At the HSE06 on r²SCAN+rVV10 geometries level, the nonpolar orthorhombic Pbcn polymorph of HfO2 in which Y occupies 3.12% and Gd occupies 3.12% of the metal sites while vacancies on 1.56% of the O sites maintain electroneutrality (fully relaxed Hf30YGdO63 supercell, one special quasi-random structure) (remark: not checked against measurements) shows a ΔE vs. Pca2_1 of 28.7 meV per formula unit. According to HSE06 on r²SCAN+rVV10 geometries, tetragonal P42/nmc HfO2 with La substituting 12.5% of the cation sites and F substituting 6.25% of the anion sites (fully relaxed Hf28La4O60F4 supercell, one special quasi-random structure) (remark: the same calculation in r2SCAN+rVV10 missed its lab check; the tetragonal cell is distorted, and is tetragonal only on average) has a ΔE vs. Pca2_1 of 14.4 meV per formula unit. At the PBEsol level, antipolar orthorhombic (Pbca) Hf0.5Zr0.5O2 doped with 12.5 cat.% Al, charge-compensated by oxygen vacancies on 3.12% of the O sites (fully relaxed Hf14Zr14Al4O62 supercell, one special quasi-random structure) (remark: not checked against measurements; the polar phase is strongly distorted; a more distorted form of the stress-free polar phase is lower) shows a ΔE vs. Pca2_1 of -1.8 meV per formula unit. According to PBEsol, Mg-doped monoclinic HfO2 (P21/c) with Mg on 3.12% of cation sites and charge-compensating vacancies on 1.56% of O sites (fully relaxed Hf31MgO63 supercell, one special quasi-random structure) (remark: not checked against measurements) has a ΔE vs. Pca2_1 of -60.4 meV per formula unit. According to HSE06 on r²SCAN+rVV10 geometries, antipolar orthorhombic (Pbca) Hf0.5Zr0.5O2 with Al on 12.5% of the cation sites, Si on 6.25% of the cation sites and compensating vacancies on 3.12% of the O sites (stress-free, one quasi-random Hf13Zr13Al4Si2O62 cell) (remark: not checked against measurements; the polar phase is strongly distorted) has a ΔE vs. Pca2_1 of -13.8 meV per formula unit. At the PBEsol level, antipolar orthorhombic (Pbca) ZrO2 doped with 6.25 cat.% Y, charge-compensated by oxygen vacancies on 1.56% of the O sites (fully relaxed Zr30Y2O63 supercell, one special quasi-random structure) (remark: not checked against measurements) shows a ΔE vs. Pca2_1 of -6.5 meV per formula unit. According to LDA, antipolar orthorhombic (Pbca) Hf0.5Zr0.5O2 with W on 6.25% of the cation sites and charge-compensating vacancies on 3.12% of the cation sites (fully relaxed Zr15Hf14W2O64 supercell, one special quasi-random structure) (remark: not checked against measurements) has a ΔE vs. Pca2_1 of -2.4 meV per formula unit. According to HSE06 on r²SCAN+rVV10 geometries, HfO2:Al,Ce (P21/c monoclinic), Al on 12.5% and Ce on 6.25% of cation sites, compensating vacancies on 3.12% of O sites (fully relaxed Hf26Al4Ce2O62 supercell, one special quasi-random structure) (remark: not checked against measurements) has a ΔE vs. Pca2_1 of -68.4 meV per formula unit. At the PBEsol level, non-polar orthorhombic (Pbcn) HfO2 with Y on 6.25% of the cation sites, compensating vacancies on 1.56% of the O sites and uncompensated vacancies on 3.12% of the O sites (fully relaxed Hf30Y2O61 supercell, one special quasi-random structure) (remark: not checked against measurements; an electronic state is unsure) shows a ΔE vs. Pca2_1 of 90.2 meV per formula unit. According to PBEsol, monoclinic (P21/c) ZrO2 with Ga on 3.12% of the cation sites, Sc on 3.12% of the cation sites and compensating vacancies on 1.56% of the O sites (stress-free, one quasi-random Zr30GaScO63 cell) (remark: not checked against measurements) has a ΔE vs. Pca2_1 of -49.1 meV per formula unit. According to LDA, monoclinic (P21/c) Hf0.5Zr0.5O2 with Te on 6.25% of the cation sites (stress-free, one quasi-random Hf15Zr15Te2O64 cell) (remark: not checked against measurements) has a ΔE vs. Pca2_1 of -44.3 meV per formula unit. At the HSE06 on r²SCAN+rVV10 geometries level, non-polar orthorhombic (Pbcn) HfO2 with Sc on 6.25% of the cation sites and compensating vacancies on 1.56% of the O sites (stress-free, one quasi-random Hf30Sc2O63 cell) (remark: not checked against measurements) shows a ΔE vs. Pca2_1 of 17.6 meV per formula unit. At the HSE06 on r²SCAN+rVV10 geometries level, tetragonal (P42/nmc) Hf0.5Zr0.5O2 with Fe on 12.5% of the cation sites and compensating vacancies on 3.12% of the O sites (stress-free, one quasi-random Hf14Zr14Fe4O62 cell) (remark: the same calculation in r2SCAN+rVV10 missed its lab check; the tetragonal cell is distorted, and is tetragonal only on average) shows a ΔE vs. Pca2_1 of -13.7 meV per formula unit. At the HSE06 on r²SCAN+rVV10 geometries level, Hf0.5Zr0.5O2:Al,Ce (P21/c monoclinic), Al on 12.5% and Ce on 6.25% of cation sites, compensating vacancies on 3.12% of O sites (fully relaxed Hf13Zr13Al4Ce2O62 supercell, one special quasi-random structure) (remark: not checked against measurements) shows a ΔE vs. Pca2_1 of -62.9 meV per formula unit. According to LDA, tetragonal (P42/nmc) HfO2 with Sc on 6.25% of the cation sites, compensating vacancies on 1.56% of the O sites and uncompensated vacancies on 3.12% of the O sites (stress-free, one quasi-random Hf30Sc2O61 cell) (remark: the same calculation in r2SCAN+rVV10 missed its lab check; the tetragonal cell is distorted, and is tetragonal only on average) has a ΔE vs. Pca2_1 of 28.2 meV per formula unit. At the PBEsol level, antipolar orthorhombic (Pbca) Hf0.5Zr0.5O2 doped with 3.12 cat.% Co, charge-compensated by oxygen vacancies on 1.56% of the O sites (fully relaxed Zr16Hf15CoO63 supercell, one special quasi-random structure) (remark: not checked against measurements) shows a ΔE vs. Pca2_1 of -10.9 meV per formula unit.